Calculated properties

r²SCAN run on InGa3AsBi3 in Amm2 finished: lattice constant a = 4.450 Å, lattice constant b = 8.883 Å, lattice constant c = 12.58 Å, density = 6.849 g/cm³, mean distance to the nearest neighbour = 2.631 Å, shortest distance from Ga to its first shell of neighbours = 2.508 Å
PET-OMAD-S (machine-learned potential) run on orthorhombic ScPb2TaO6 in Amm2 finished: bulk modulus = 118 GPa